Calculated properties

AgInSn (space group F-43m) / WC / c44 12.94 GPa / Voigt-Reuss-Hill Poisson ratio ν_VRH 0.407 / polycrystalline longitudinal sound velocity 3.213 km s⁻¹ / shear sound speed (polycrystalline) 1.273 km s⁻¹ / Θ_D (elastic) 147.7 K
SrCu2O3 (space group Cmmm), Cd substituting for Sr, 1 in 6 / GGA-PBEsol / substitution energy 4.49 eV
Ti₈MnWCo₂ (space group #12) / HSE / calculated electronic band gap 0.00 eV
HfNbCN (space group P3m1), (11-20) surface, 7.8 Å film / r2SCAN+SOC / density of states N(E) averaged over approximately E_F ± 0.2 eV 0.472 states/eV per atom
Y₃PtAl₃Si₂ (space group #189) / PET-OMAD-S (machine-learned potential) / c44 82.75 GPa / Voigt-Reuss-Hill Poisson ratio ν_VRH 0.233 / polycrystalline longitudinal sound velocity 5.554 km s⁻¹ / shear sound speed (polycrystalline) 3.276 km s⁻¹ / Θ_D (elastic) 405.4 K
InCrO3 (space group R-3), (0001) surface, 9.4 Å film / r2SCAN+rVV10 / magnetic moment per atom 0.60 μ_B/atom
NaLiCuF6 (space group P312), (11-20) surface, 5.0 Å film / HSE03 / highest spin magnetic moment among all atomic sites 0.561 μ_B
La₂Y₂SnGeO (space group #63) / GGA-PBEsol / density of states N(E) averaged over approximately E_F ± 0.4 eV 0.778 states/eV per atom / formation energy referenced to the I4/mmm phases of La₂Y₂Sn₂O and La₂Y₂Ge₂O 11.72 meV atom⁻¹
ScAuOSe (space group #4) / HSE / calculated largest gap near E_F 2.158 eV / calculated occupied-unoccupied gap 2.158 eV
Sr₂MnS₂F₂ (space group #115), In(Mn) defect, 1 in 4 / LDA (remark: doubtful: the moment doesn't fit the electron count, so bands are partly filled on this k-mesh) / M_tot per cell 4.74 μ_B / highest spin magnetic moment among all atomic sites 3.893 μ_B
Hf₃FeCo₂ (space group #164) / r2SCAN+rVV10 / density of states N(E) averaged over approximately E_F ± 0.4 eV 0.441 states/eV per atom / spin polarisation in the vicinity of the Fermi level 50.93 % / highest spin magnetic moment among all atomic sites 1.343 μ_B
BaLaTe₂ (space group #160) / optB88-vdW / density of states N(E) averaged over approximately E_F ± 0.4 eV 0.544 states/eV per atom
NiCu₃Al (space group #160) / OFR2 / calculated electronic band gap 0.00 eV
Ga₂B₂P₃Sb (space group #1), neutral v(Ga) defect (site 1 of 4), 32-atom cell / HSE / calculated largest gap near E_F 0.345 eV / calculated occupied-unoccupied gap 0.000 eV
InAl₄BAs₆ (space group #156), Ti(In) defect, 1 in 4 / MACE-MPA-0 (machine-learned potential) / substitution energy -0.31 eV
NbTi3O8 (space group Cm), neutral Ti vacancy (site 1 of 3), 36-atom cell, from the pure elements / HSE (remark: doubtful: it includes the strain energy of another functional's geometry) / formation energy 7.00 eV